Q: What does GGA-PBEsol give for HgBa₄Si (space group P2₁/m)?
A: The shear modulus G is 9 GPa and the Young's modulus E is 23 GPa.

Task: estimate the r²SCAN result for VMg₂O₃ (space group I4/mmm).
Answer: maximum local moment m_max 2.12 μ_B, saturation magnetisation μ_0M_s 0.00 T and magnetic energy difference ΔE = E_other − E_FM (lowest-energy other order) -253 meV per magnetic atom